Calculated properties

Within DFT-HSE06, Ce2PtSi2 (No. 12) is found to have a theoretical band gap of 0.00 eV.
Within r2SCAN+rVV10, KNaVSe3 (No. 15) is found to have an effective valence band density of states (300 K) of 3.4e+19 per cm³, an E(VB) − E(VB−1) in the spin channel of the valence-band maximum of 0.21 eV and a depth of the opposite-spin valence-band top below the VBM of 0.12 eV.
Within DFT-r2SCAN, DyNi4B (No. 191) is found to have a product of resistivity and electron mean free path along the least favourable axis of 26.0 ×10⁻¹⁶ Ω m².
Within DFT-r2SCAN, LaRh2GaAs (No. 129) is found to have an imaginary part of the interband dielectric function at 0.5 eV of 71, an imaginary part of the interband dielectric function at 0.75 eV of 31, an imaginary part of the interband dielectric function at 1 eV of 17, an imaginary part of the interband dielectric function at 1.25 eV of 16, an imaginary part of the interband dielectric function at 1.5 eV of 19 and an imaginary part of the interband dielectric function at 2 eV of 13.
Within r2SCAN+U+rVV10, UTiI6 (No. 12) is found to have a saturation magnetization of 0.14 T.
Within r2SCAN+rVV10, KInSiS4 (No. 63) is found to have a distance to the convex hull of 64 meV/atom, a cohesive energy Ec of 3.92 eV atom⁻¹ and a ρ_calc of 2.76 g cm⁻³.
Within DFT-r2SCAN, Cr2Co3Zn (No. 123) is found to have a mean atomic spin moment of chromium including its induced spin density of 1.35 Bohr magnetons.
Within r2SCAN+rVV10, Tl5S2Br (No. 140) is found to have an E_f of -0.54 eV atom⁻¹.